Calculated properties

With PBE+D3(BJ), we obtain for CrVS4 (space group P-6m2) (+6.75% shear strain between [11-20] and [0001]) an average nearest-neighbor distance of 2.307 Å, a smallest first-neighbour distance of chromium of 2.290 Å and a maximum distance from Cr to its first-shell neighbors of 2.295 Å.

Calculations on Al2O3 (space group C2/m) (on the lattice of Ga2O3) with PBEsol yield an average nearest-neighbor distance of 1.846 Å and a mean first-shell distance at the Al site of 1.934 Å.

Calculations on a two-dimensional crystal of NbWTe4 (+2% biaxial strain in its plane) with r²SCAN yield an average nearest-neighbor distance of 2.779 Å, a geometric thickness (center to center of the outermost atoms) of 4.201 Å, a smallest first-neighbour distance of niobium of 2.772 Å and a maximum distance from Nb to its first-shell neighbors of 3.004 Å.

With r²SCAN, we obtain for CdKSb (space group P4/nmm) (+1.5% uniaxial strain along [110], other dimensions held) an average nearest-neighbor distance of 3.183 Å, a smallest first-neighbour distance of antimony of 2.984 Å and a maximum distance from Sb to its first-shell neighbors of 2.984 Å.